Computed values

Compound & Symmetry & Functional & Remark & Energy of mixing ΔE$_{mix}$ (reference states: LaInZnTe$_{3}$ and LaInZnSe$_{3}$, both in space group P21/m) [meV atom⁻¹] \\
\hline
LaInZnTe2Se & Pm & AM05 & doubtful: it includes the strain energy of another functional's geometry & 9.266 \\
La$_{2}$In$_{2}$Zn$_{2}$TeSe$_{5}$ & Pm & AM05+U & doubtful: it includes the strain energy of another functional's geometry & 5.634 \\